According to HSE06 hybrid DFT, a complex of a Si dopant on an Al site and a N monovacancy in wurtzite aluminium nitride (P6$_3$mc, no. 186) (charge -1, spin 1/2, about Cs symmetry, nucleus: N with 4 Al at 1.88 to 2.00 Å, 2.0 Å from the atom with the most spin, mean of 2 alike) has an isotropic part of the nitrogen-14 hyperfine tensor of 18.1 MHz, a nitrogen-14 anisotropic hyperfine parameter (A∥ − a)/2 of 1.37 MHz, an e²Qq/h (¹⁴N) of 0.51 MHz, a quadrupole asymmetry parameter of 0.85, a site spin magnetisation (Voronoi-cell integration) of 0.035 electrons and a s contribution to the site's PAW-sphere spin magnetisation of 0.006 electrons.